DFT results

r²SCAN gives SrGaGeH in P3m1 (evaluated at temperature T = 300 K) a wavenumber below which modes carry 50% of the heat in a polycrystal with 100 nm grains of 80 cm⁻¹ and a wavenumber below which modes carry 90% of the heat in a polycrystal with 100 nm grains of 137 cm⁻¹. HSE06 + spin-orbit coupling predicts that p-type carriers in LaCuTeS in P21/c has a Seebeck coefficient (1e+18 cm⁻³ doping, 300 K) of 374 μV/K, a Seebeck coefficient (1e+19 cm⁻³ doping, 300 K) of 192 μV/K, a Seebeck coefficient (1e+20 cm⁻³ doping, 300 K) of 86 μV/K and a Seebeck coefficient (1e+21 cm⁻³ doping, 300 K) of 30 μV/K.